Calculated properties

[AMSET in r2SCAN] ZnMgO₂ (P4/mmm, No. 123), temperature: 300, carriers: holes, doping: 19: Seebeck coefficient with 10¹⁹ holes per cm³ at 300 K by AMSET = 408 μV/K
[AMSET (r2SCAN's bands fitted to HSE06's, with spin-orbit coupling)] Ca₂Li₂Se₃ (R3̄m, No. 166), temperature: 300, bands: hse06, carriers: holes, doping: 19: Seebeck coefficient with 10¹⁹ holes per cm³ at 300 K by AMSET = 290 μV/K
[AMSET (r2SCAN's bands fitted to HSE06's, with spin-orbit coupling)] ZnBe4S5 (Cm), temperature: 300, bands: hse06, carriers: holes, doping: 19: Seebeck coefficient with 10¹⁹ holes per cm³ at 300 K by AMSET = 299 μV/K, peak power factor with holes at 300 K by AMSET = 10.8 μW/(cm K²), peak figure of merit with holes at 300 K for an assumed lattice = 0.26
[AMSET (r2SCAN's bands fitted to HSE06's, with spin-orbit coupling)] Ga₂Zn₃Se₆ (R3, No. 146): Seebeck coefficient with 10¹⁹ holes per cm³ at 300 K by AMSET = 324 μV/K, rate at which polar phonons scatter holes in the pure crystal at 300 K = 84.0 per ps, share of polar phonons in the pure crystal's scattering of holes at 300 K = 93 %